Compound & Symmetry & System & Theory & Remark & Result \\
\hline
AlN(10$\bar{1}$0) with coadsorbed OH and H, one on each first-layer Al and N atom, respectively & - & C atom (bonded to 3 H and Al; one of 2 alike) of intact adsorbed AlMe2Cl, adsorbate coverage of 1.08 per nm² & PBEsol ΔSCF on r²SCAN+rVV10 geometries & its lab check passed, but had no case like this; the surface is metastable, as it has a lower form & C 1s BE (vs. E$_{vac}$ of the adsorbate-free surface, one-point calibration to experiment) 287.90 eV \\
the product complex of the gas-phase abstraction Sc(N(CH3)2)3 + NH2 → Sc(CH3NCH2)(N(CH3)2)2 + NH3 & - & doublet & r²SCAN-D4//ωB97X-D3(BJ) & not checked against measurements & enthalpy at 298 K with respect to the infinitely separated reactants -198.8 kJ mol⁻¹ \\
iridium monosilicide & Pnma & phosphorus trapped by the silicon vacancy & DFT-r2SCAN & not checked against measurements; the lowest interstitial has a host atom off its site, which may take a high barrier to reach; in the undisturbed crystal it would dissolve less, bind to vacancies more strongly and perhaps move faster & log₁₀(N$_{vac}$/N$_{host}$) for a trapped P fraction of 0.5 at T = 100 °C -70.0; log₁₀(N$_{vac}$/N$_{host}$) for a trapped P fraction of 0.5 at T = 400 °C -38.7; log₁₀(N$_{vac}$/N$_{host}$) for a trapped P fraction of 0.5 at T = 800 °C -24.2 \\
InGaZnO$_{4}$ in the amorphous phase & - & O atom (bonded to 1 In and 3 Zn; 2.79 Å from the defect) at an O vacancy holding two H (charge 0; as one H on metal and a hydroxyl; the missing O was bonded to 3 In; nearest metals In at 2.0 Å, In at 2.2 Å, In at 2.3 Å, Zn at 3.0 Å and In at 3.2 Å) & DFT-r2SCAN & not checked against measurements; a learned potential made the glass; includes a lasting rearrangement of the glass; with the core hole its sign may differ & initial-state O 1s core-level shift (CLS) from the mean O binding energy in the defect-free film 0.32 eV; O 1s BE shift (initial state only, same atom, defective minus pristine) 0.12 eV \\
amorphous mixed oxide of indium, gallium and zinc in the atomic proportions 2:1:2 & - & H atom (neighbours In at 1.77 Å (which has 4 O), Zn at 1.97 Å (4 O), In at 2.36 Å (4 O); nearest O at 2.45 and 2.62 Å) at an O vacancy with one H 2.2 Å away (charge -1; as H on metal; the missing O was bonded to 3 In and 1 Ga; the metals nearest to the vacant site are Ga at 1.6 Å, In at 2.2 Å, In at 2.5 Å, In at 2.5 Å and Ga at 3.4 Å) & DFT-r2SCAN & such values missed their lab check, which had only other elements; a learned potential made the glass; it may ionize in a larger cell; metals trap two of the electrons, and in HSE06 such forms are almost never as stable as charge +1 & ²H NMR quadrupolar coupling parameter C_Q 0.052 MHz; quadrupole asymmetry parameter η 0.38 \\
α-gallium(III) nitride & - & Mn$_\text{Ga}$–Vac$_\text{N}$ pair, ground-state configuration in each charge state & DFT-HSE06 & not checked against measurements & shift of the defect formation energy on -1.5% hydrostatic volume change, q = -1, Fermi level pinned at the valence band maximum -34 meV; change in defect formation energy at -2% biaxial strain in the (001) plane for charge state -1, with the Fermi level at the VBM -356 meV; change in defect formation energy at -1% strain under uniaxial stress along [100] for charge state -1, most favorable orientation, Fermi level at the VBM -89 meV; change in defect formation energy at +1% strain under uniaxial stress along [100] for charge state -1, most favorable orientation, Fermi level at the VBM -77 meV \\
SiO$_{2}$(101) surface (α-cristobalite) bearing 4.9 OH/nm² as single silanols & - & reaction O-H* + SiMe3Cl + NH3 → O-SiMe3* + NH3·HCl (first ligand exchange), surface supercell of 1.63 nm² & ωB97M-V//r²SCAN+rVV10 & r2SCAN+rVV10 missed its lab check on barriers; a higher saddle may lie on the way; the saddle covers only a later part of the step; the saddle covers only part of the step & activation energy of the reverse reaction starting from the adsorbed products 1.18 eV \\
baddeleyite-type hafnia & - & Ba$_\text{Hf}$–Ta$_\text{Hf}$ pair, charge -2, spin 1/2, about C1 symmetry, nucleus: Ba with 7 O at 2.36 to 2.59 Å, part of the defect, 3.35 Å from the atom with the most spin & PBEsol on HSE06 geometries & the isotropic part lacks core polarization & isotropic ¹³⁷Ba hyperfine coupling a -2.82 MHz; anisotropic ¹³⁷Ba hyperfine parameter b (A∥ = a + 2b) 0.61 MHz \\
HZO & Pc & Sc$_\text{Hf}$–Vac$_\text{O}$ pair, polar orthorhombic phase, Hf and Zr in alternate (001) planes, charge +2, spin 1/2, on the O site with 2 Hf and 1 Zr at a mean 2.11 Å, about C1 symmetry, nucleus: O with 2 Zr at 2.02 to 2.30 Å and 1 Hf at 2.11 Å, 2.54 Å from the atom with the most spin & r²SCAN on HSE06 geometries & in a test radical the isotropic part was over 25% off the all-electron value & Fermi contact hyperfine coupling a$_{iso}$ of ¹⁷O -22.4 MHz; electron–nuclear dipolar coupling constant T for ¹⁷O (A∥ = A$_{iso}$ + 2T) -22.6 MHz \\
interstitial O near the interface of Al2O3 on Ge(001) & - & 0.5 Å into the Ge from interface 2, the lower (001) face of Ge against Al2O3, bonded to 3 Ge at charge 0, bonded to 1 Al + 2 Ge at charge -2 & DFT-HSE06 & one site in one model; one charge is only metastable; includes a wider rearrangement of the stack; the defect moves or rebonds away from this site; not converged with the cell's size; its depth differs with its charge; this method missed its lab check & energy of the 0/-2 charge transition level above the valence-band maximum of germanium 0.85 eV; E$_{c}$ − E(0/-2), Ge -0.18 eV; Fermi level above the amorphous Al$_{2}$O$_{3}$ VBM at which charge states 0 and -2 have equal formation energy 3.10 eV; trap depth below the conduction band of amorphous Al$_{2}$O$_{3}$, 0/-2 transition 2.34 eV; energy of the -1/-2 charge transition level above the valence-band maximum of germanium 0.83 eV; E$_{c}$ − E(-1/-2), Ge -0.16 eV \\
calcium and tin co-doped zinc blende GaN, 4.17 at.% Ca and 4.17 at.% Sn on the cation sublattice & - & fully relaxed Ga$_{44}$Ca$_{2}$Sn$_{2}$N$_{48}$ supercell, one special quasi-random structure & r²SCAN+rVV10 & - & average effective coordination number of Ga 4.0; mean bond length at Ga sites 1.949 angstrom; average effective coordination number of Sn 4.0; mean bond length at Sn sites 2.054 angstrom; average effective coordination number of Ca 4.0; mean bond length at Ca sites 2.223 angstrom \\
amorphous indium-zinc oxide (1:5 In:Zn) & - & O atom (bonded to 2 In and 1 Zn; 3.19 Å from the defect) at an O vacancy holding two H (charge 0; as two H on metals; the missing O was bonded to 2 In and 2 Zn; nearest metals Zn at 1.9 Å, In at 2.2 Å, In at 2.5 Å, Zn at 2.7 Å and Zn at 3.6 Å) & DFT-r2SCAN & not checked against measurements; a learned potential made the glass; with the core hole its sign may differ & initial-state O 1s core-level shift (CLS) from the mean O binding energy in the defect-free film -0.28 eV; O 1s BE shift (initial state only, same atom, defective minus pristine) 0.19 eV \\
Al3Hf & I4/mmm & free-standing 0.45 nm thick (101) film, D022 structure, 5 atomic layers, both faces Al-terminated and cut 0.90 Å above the next Al layer, 300 K, current along [010] & RPBE on rescaled r²SCAN geometries & not checked against measurements & ballistic conductance per unit width 4.48 G₀/nm; G$_{ballistic}$/A 0.765 ×10¹⁵ S/m²; ratio of ballistic conductance per cross-sectional area to that of the bulk 1.50; (σ/τ)/(σ/τ)_bulk at equal constant τ 1.26 \\
clean Ta(110) & - & ordered monolayer of the carboxylic acid C7H5F9O2 (R-COOH → RCOO* + ½ H2, R = 1H,1H,2H,2H-perfluorohexyl) & optB88-vdW on rev-vdW-DF2 geometries & not checked against measurements; a small difference, which magnifies errors; at one density or more, a carboxylate has bent over, and binds through its carbon too & differential reaction energy per molecule from 2.61 to 3.26 molecules/nm² (negative = favorable) -5.5 eV; differential reaction energy per molecule from 3.26 to 3.72 molecules/nm² (negative = favorable) -2.4 eV \\
reaction Cu(acac)2(g) + HCHO(g) → Cu(s) + 2 CH3CCH(g) + 2 CH2CO(g) + CO(g) + 2 H2O(g) & - & acac: acetylacetonate & ωB97M(2) with measured sublimation enthalpies & the same calculation in ωB97M-V missed its lab check & heat of reaction at 298 K (ΔH) 4.97 eV \\
Ge$_{4}$La$_{3}$Rh$_{4}$ & Immm & relaxed using the r2SCAN functional, a the shortest axis and c the longest & r²SCAN + SOC + Boltzmann transport with a constant mean free path & not checked against measurements & three-axis-averaged transverse orbital Δρ/ρ(0) at Bℓ = 100 T nm (ℓ the mean free path) 2.1 %; three-axis-averaged transverse orbital Δρ/ρ(0) at Bℓ = 1000 T nm (ℓ the mean free path) 62 %; longitudinal orbital magnetoresistance Δρ/ρ at Bℓ = 100 T nm, averaged over three axes 0.44 %; longitudinal orbital magnetoresistance Δρ/ρ at Bℓ = 1000 T nm, averaged over three axes 9.6 % \\
amorphous SiBCN with 8% H (modelled as Si28B24N54C8H10) & - & one NO molecule, at one cell's lowest site, centred 2.65 Å from the nearest atom of the undisturbed glass, closest contact O to H 2.35 Å & r²SCAN on r²SCAN+rVV10 geometries & not checked against measurements; the glass is a bond-switching model; the search can miss sites where the gas takes an electron or reacts; for the intact gas, which may also react with the glass & incorporation energy relative to the isolated gas species (negative if bound) -0.17 eV \\
Ru substituting for Al at the Σ5 (210)[001] symmetric tilt grain boundary in CsCl-type NiAl & - & 2.73 solute atoms per nm² & LAK + Landauer transport & the same calculation in r2SCAN missed its lab check on pure metals' clean boundaries; may not be converged & excess specific resistance relative to the clean boundary 0.181 fΩ m²; resistance-area product 1.03 fΩ m²; 1 − T̄ (T̄ = mean electron transmission probability) 51.1 %; ballistic Landauer conductance per unit area 0.4949 ×10¹⁵ S/m² \\
free-standing HfO$_{2}$ slab (parent phase: monoclinic P21/c, orientation: (111), cation layers: 6) & - & 2 substitutional Y (surface-layer Hf site) and 1 V_O per 49 Å² supercell, clean slab & r²SCAN+rVV10 & this method missed its lab check & segregation energy ΔE$_{seg}$ (zero for Y at the film centre, negative = more stable) -1.099 eV per Y \\
elementary step cyclo[CCH$_{2}$CHCHCHCHCH$_{2}$CH]* → cyclo[CCCH$_{2}$CHCHCHCHCH$_{2}$]* + H* on the Al/Cu-terminated θ-CuAl$_{2}$(101) surface & - & - & optB88-vdW//rev-vdW-DF2 & not checked against measurements; the surface itself rearranges & ΔE$_{rxn}$ (species adsorbed separately) 0.31 eV \\
amorphous mixed oxide of indium, gallium and zinc in the atomic proportions 2:1:3 & - & Zn atom (neighbours O at 1.99, 2.01 and 2.07 Å; H at 1.66 Å; nearest metal Zn at 2.88 Å; 1.66 Å from the defect) at interstitial H (charge -1; as H on metal; nearest metals Zn at 1.7 Å, Zn at 1.7 Å, Zn at 2.6 Å, Zn at 2.7 Å and Zn at 3.0 Å) & DFT-r2SCAN & such values missed their lab check; a learned potential made the glass; usually not the lowest form at this charge; includes a lasting rearrangement of the glass & C_Q(⁶⁷Zn) 20.1 MHz; quadrupole asymmetry parameter η 0.26 \\
hexagonal La2O3 & P-3m1 & Si on La's site, charge 0, spin 1/2, about Cs symmetry, nucleus: La with 7 O at 2.39 to 2.85 Å, with the most spin, mean of 2 alike & PBEsol on HSE06 geometries & hardly checked against measurements for such a metal; this charge is never the stable one; probably depends on the cell's size; the orbital term is left out, and may be large; the isotropic part lacks core polarization & isotropic HFCC for lanthanum-139 34.5 MHz; anisotropic ¹³⁹La hyperfine coupling constant b (A∥ = a + 2b) 10.2 MHz \\
m-zirconium dioxide & - & Ti$_\text{Zr}$, M$_{tot}$ = 0 μ_B at q = 0, M$_{tot}$ = 1 μ_B at q = -1 & DFT-r2SCAN & from an extrapolated curve; such values missed their lab check & E(q = -1, R$_{eq}$ of q = 0) − E(q = -1, R$_{eq}$ of q = -1) 0.82 eV; Huang–Rhys S of the final charge state -1 after a vertical transition at the geometry of charge state 0 14 \\
bare (001) surface of C54-TiSi$_{2}$ & - & S atom (bonded to 2 Si and Ti of the surface) of reacted SOCl2 (split into S (on Si and Ti), O (on Si and Ti) and 2 × Cl (on Ti)), adsorbate coverage of 0.64 per nm² & r²SCAN ΔSCF on r²SCAN+rVV10 geometries & not checked against measurements; the thin slab distorts; the surface is metastable, as it has a lower form; other products may be lower & S 2p3/2 CLS after adding the surface's pre-adsorption work function (ref. S bonded to O and 2 Cl in SOCl$_{2}$ gas) -8.49 eV; initial-state part of the S 2p3/2 shift (relative to S bonded to O and 2 Cl in gaseous SOCl2, after adding the adsorbate-free surface's work function) -4.93 eV; final-state (screening) part of the S 2p3/2 shift (relative to S bonded to O and 2 Cl in gaseous SOCl2, after adding the adsorbate-free surface's work function) -3.56 eV \\
zinc-blende gallium(III) phosphide & F$\bar{4}$3m & Cu$_\text{Ga}$, M$_{tot}$ = 1 μ_B at q = -1, M$_{tot}$ = 0 μ_B at q = -2 & DFT-r2SCAN & such barriers missed their lab check, and real ones can be far lower & Marcus barrier for hole capture in charge state -2 0.75 eV \\
beta-silicon nitride & - & Rh$_\text{Si}$, N$_{defect}$ = 1e20 cm^-3, charge state +1, free-carrier scattering omitted & r²SCAN + T-matrix and Boltzmann transport & this method missed its lab check on dopants that give free carriers; the defect's scattering is probably a little low; this method makes the pure crystal's conductivity far too high & average inverse relaxation time for phonon-defect scattering at 2 THz (force-constant change ΔK only) 1.5 ns⁻¹; average inverse relaxation time for phonon-defect scattering at 3 THz (force-constant change ΔK only) 19 ns⁻¹; average inverse relaxation time for phonon-defect scattering at 4 THz (force-constant change ΔK only) 52 ns⁻¹; average inverse relaxation time for phonon-defect scattering at 6 THz (force-constant change ΔK only) 180 ns⁻¹; average inverse relaxation time for phonon-defect scattering at 8 THz (force-constant change ΔK only) 160 ns⁻¹; average inverse relaxation time for phonon-defect scattering at 12 THz (force-constant change ΔK only) 120 ns⁻¹ \\
reactant-side complex (gas-phase ligand exchange, Nb(CH$_{3}$)$_{2}$F$_{3}$ + Al(CH$_{3}$)$_{3}$ → Nb(CH$_{3}$)$_{3}$F$_{2}$ + Al(CH$_{3}$)$_{2}$F) & - & in the singlet electronic state & r²SCAN-D4//ωB97X-D3(BJ) & not checked against measurements & enthalpy at 298 K with respect to the infinitely separated reactants -41.2 kJ mol⁻¹ \\
S on O's site near the interface of amorphous HfO2 on monolayer MoS2 & - & 1.4 Å into the amorphous HfO2 from interface 2, at a site bonded to 3 Hf & r²SCAN+rVV10 & one site in one model; a nearby site is lower; a lower state of another sort isn't counted; includes a wider rearrangement of the stack; not converged with the cell's size; an unsure charge correction; its depth differs with its charge; the same calculation in HSE06 missed its lab check & disproportionation energy U_eff for 2 D^q → D^(q+1) + D^(q−1), q = +4 1.34 eV \\
bare MgO(100) & - & reaction NH3 → NH2* + H* (dissociative adsorption), 1.41 nm² cell & HSE06-D3(BJ)//r²SCAN+rVV10 & r2SCAN+rVV10 missed its lab check on barriers; the products lie above the transition state; the saddle covers only part of the step; the saddle may be that of another motion & activation barrier from the start of the path 0.03 eV; ΔE‡ measured from the infinitely separated reactants -0.33 eV \\
asymmetric high-angle Σ27 GB in fcc Ir (35.4°) with (1 $\bar{4}$ 1) and ($\bar{1}$1 $\bar{4}$ 5) terminating planes and interstitial C & - & site ranked 76 of 148 by stability with a machine-learned interatomic potential (1 = most stable), 1.06 solute atoms/nm² & r²SCAN + Landauer transport & this method missed its lab check on pure metals' clean boundaries; the solute changed the boundary's structure & excess specific resistance relative to the clean boundary 0.054 fΩ m²; resistance-area product 0.676 fΩ m²; average reflection probability R for electrons incident from the (1 $\bar{4}$ 1) grain 58.3 %; average reflection probability R for electrons incident from the ($\bar{1}$1 $\bar{4}$ 5) grain 57.5 %; ballistic Landauer conductance per unit area 0.8564 ×10¹⁵ S/m² \\
rutile GeO2 & P42/mnm & Mo on Ge's site, charge +1, spin 1/2, about D2h symmetry, nucleus: O with 2 Ge at 1.89 to 1.94 Å and 1 Mo at 1.94 Å, 1.94 Å from the atom with the most spin, mean of 4 alike & PBEsol on HSE06 geometries & - & Fermi contact hyperfine coupling a$_{iso}$ of ¹⁷O 3.57 MHz; electron–nuclear dipolar coupling constant T for ¹⁷O (A∥ = A$_{iso}$ + 2T) -3.12 MHz; e²qQ/h for ¹⁷O 3.44 MHz; atomic spin population (Voronoi partitioning) 0.027 electrons \\
solid Y(C17H29)(C8H8) & - & molecular crystal, space group P21/c, 4 formula units per primitive cell & rev-vdW-DF2 & - & density ρ 1.309 g/cc; lattice parameter (unique axis) 21.494 angstrom \\